monoclinic HfO2 in P21/c, Lu on Hf's site next to interstitial Cu, charge -1, spin 1/2, about C1 symmetry, nucleus: Lu with 7 O at 2.20 to 2.31 Å and 1 Cu at 2.64 Å, part of the defect, 2.64 Å from the atom with the most spin by HSE (remark: this charge is never the stable one; the isotropic part lacks core polarization) → principal ¹⁷⁵Lu hyperfine value (smallest in size) -1.75 MHz, principal ¹⁷⁵Lu hyperfine value (middle in size) -2.01 MHz, principal ¹⁷⁵Lu hyperfine value (largest in size) -2.76 MHz